DFT results

formula & case & functional & remark & lasting energy change (of the relaxed slab and whatever left it, at rest, over the untouched slab and the free projectile) [eV] \\
\hline
Si(100)-(2×1) surface with all dimers doubly occupied by Cl (one per dimer atom) & one impact of a neutral 35 eV Ar atom, incident along the normal, aimed at a point 0.1 Å from the highest Si atom, on a line that passes 0.75 Å from Cl 1.9 Å above the top and 0.10 Å from Si at the top, slab at 0 K & RPBE on r2SCAN geometries & not checked against measurements; one trajectory, not a mean & 4.68 \\